First-principles data

crystal  method  remark  result  observed
orthorhombic bismuth vanadate (010) covered by SmRh(110)  r2SCAN+rVV10 with HSE06 band edges  this method failed a lab check: a barrier's change between two metals on one substrate; 4f levels left out  n-SBH 0.529 eV; p-SBH 3.02 eV  -
Pb(111) on LaAlO3(11−20) (rhombohedral perovskite structure)  r2SCAN+rVV10 with HSE06 band edges  -  n-SBH 1.49 eV  -
SrAgP(10-10) covered by PtCoO$_2$(11-20), fit 2  r2SCAN+rVV10 with HSE06 band edges  this method failed a lab check: a barrier's change between two metals on one substrate  n-SBH 1.28 eV; p-SBH -0.340 eV  -
P63/mmc NbSe2(0001) on Pmn21 Ag3AsS4(110)  r2SCAN+rVV10 with HSE06 band edges  this method failed a lab check: a barrier's change between two metals on one substrate  n-SBH 1.17 eV; p-SBH 0.422 eV  -
RbPrSe$_2$(0001) covered by Sb$_2$Te(0001)  r2SCAN+rVV10 with HSE06 band edges  this method failed a lab check: a barrier's change between two metals on one substrate; 4f levels left out  n-SBH 2.43 eV; p-SBH 0.0857 eV  -
lead chloride (001) covered by Cu$_3$Sn(100)  r2SCAN+rVV10 with HSE06 band edges  this method failed a lab check: a barrier's change between two metals on one substrate  n-SBH 1.32 eV; p-SBH 2.93 eV  -
silver(III) oxide (010) covered by Ta$_5$Ge$_3$(101)  r2SCAN+rVV10 with HSE06 band edges  this method failed a lab check: a barrier's change between two metals on one substrate  n-SBH 0.255 eV; p-SBH 1.45 eV  -
boron oxide (01−11) covered by copper(111)  r2SCAN+rVV10 with HSE06 band edges  -  n-SBH 3.01 eV  -
InGaO$_3$(0001) covered by tantalum diboride (10-11)  r2SCAN+rVV10 with HSE06 band edges  this method failed a lab check: a barrier's change between two metals on one substrate  n-SBH -0.0646 eV; p-SBH 3.36 eV  -
gallium antimonide (110) covered by AuZn(110)  r2SCAN+rVV10 with HSE06 band edges  this method failed a lab check: a barrier's change between two metals on one substrate  n-SBH 0.406 eV; p-SBH 0.208 eV  -
tetragonal zirconia-structured hafnium oxide (101) covered by nickel(111)  r2SCAN+rVV10 with HSE06 band edges  -  n-SBH 2.55 eV  Ni on HfO2: Schottky barrier for electrons 3.4 eV (ALD film on (100) Si, internal photoemission)
tantalum/cadmium sulfide (000-1) Schottky junction  r2SCAN with HSE06 band edges  this method failed a lab check: a barrier's change between two contacts on one III–V crystal; this method failed a lab check: a barrier's change between two nitrides or other such compounds on Si or Ge  n-SBH 0.0330 eV; p-SBH 2.13 eV  -
TaYO$_4$/gallium nitride  r2SCAN with hybrid band edges  a learned potential made the glass; this method failed a lab check: barrier for electrons  electron barrier height 1.62 eV  -
lithium zinc phosphide (110) covered by silver(110), fit 2  r2SCAN+rVV10 with HSE06 band edges  this method failed a lab check: a barrier's change between two metals on one substrate  n-SBH 1.02 eV; p-SBH 0.831 eV  -
silver sulfate (111) covered by AlB2-type yttrium disilicide (10-10), fit 2  r2SCAN+rVV10 with HSE06 band edges  this method failed a lab check: a barrier's change between two metals on one substrate  n-SBH 1.36 eV; p-SBH 1.81 eV  -
BScO$_3$/4H-SiC  r2SCAN with hybrid band edges  a learned potential made the glass; this method failed a lab check: barrier for electrons  electron barrier height 1.55 eV  -
Bi$_2$TeO$_6$(010) covered by rhodium(100)  r2SCAN+rVV10 with HSE06 band edges  this method failed a lab check: a barrier's change between two metals on one substrate  n-SBH 0.176 eV; p-SBH 2.79 eV  -
lanthanum zirconate (110) covered by iridium(110)  r2SCAN+rVV10 with HSE06 band edges  this method failed a lab check: a barrier's change between two metals on one substrate  n-SBH 2.40 eV; p-SBH 3.15 eV  -
magnesium telluride (11-20) covered by Y$_2$BiO$_2$(001), fit 3  r2SCAN+rVV10 with HSE06 band edges  this method failed a lab check: a barrier's change between two metals on one substrate  n-SBH 1.36 eV; p-SBH 1.76 eV  -
lithium antimonide (111) covered by aluminum(110), fit 2  r2SCAN+rVV10 with HSE06 band edges  this method failed a lab check: a barrier's change between two metals on one substrate  n-SBH 0.693 eV; p-SBH 0.335 eV  -
titanium monosilicide/zinc telluride (110) Schottky junction  r2SCAN with HSE06 band edges  this method failed a lab check: a barrier's change between two contacts on one III–V crystal; this method failed a lab check: a barrier's change between two nitrides or other such compounds on Si or Ge  n-SBH 1.02 eV; p-SBH 0.934 eV  -
boron oxide (01−11) covered by tungsten(110)  r2SCAN+rVV10 with HSE06 band edges  -  n-SBH 3.25 eV  -
yttrium fluorosulfide (10-10) covered by diiron boride (101)  r2SCAN+rVV10 with HSE06 band edges  this method failed a lab check: a barrier's change between two metals on one substrate  n-SBH 0.866 eV; p-SBH 2.67 eV  -
arsenic triselenide (010) covered by molybdenum phosphide (10-11)  r2SCAN+rVV10 with HSE06 band edges  this method failed a lab check: a barrier's change between two metals on one substrate  n-SBH 1.26 eV; p-SBH 0.702 eV  -